Simulation summary

| Crystal | Symmetry | System | Theory | Calculated band gap [eV] |
|---|---|---|---|---|
| Ag2Se2SiTe2Zn | C2 | under uniaxial strain of +2% in the [100] direction, other dimensions fixed | DFT-PBEsol | 0.21 |
| Al2Ga3N4P | R3m | uniaxially strained by +1.2% along [0001] | DFT-PBEsol | 0.00 |
| Be2CdHgS4 | I-42m | - | DFT-r2SCAN | 2.04 |
| GeO6PbSe | P312 | under uniaxial strain of +1.5% in the [0001] direction, other dimensions fixed | DFT (LDA) | 1.57 |
| Hf2Pt2S3Se5 | P3m1 | uniaxially strained by -2% along [1-100] | HSE06+D3 | 0.75 |
| Hg3CdSe2Te2 | R3m | - | SCAN0 | 0.50 |
| Cr4Mo | R-3m | at the lattice parameters of V4Mo | DFT-PBEsol | 0.00 |
| AlAsInP | Pmn2_1 | - | HSE06@PBE | 1.97 |